Calculated properties

| Crystal | Space group | Functional | Orbital-resolved DOS at EF for Y 4d (eV⁻¹ per Y atom) | Orbital-resolved DOS at EF for Co 3d (eV⁻¹ per Co atom) | Orbital-resolved DOS at EF for Ge 4s (eV⁻¹ per Ge atom) | Orbital-resolved DOS at EF for Ge 4p (eV⁻¹ per Ge atom) |
|---|---|---|---|---|---|---|
| Co2YGe2 | I4/mmm, no. 139 | r2SCAN meta-GGA | 0.49 | 0.67 | 0.025 | 0.19 |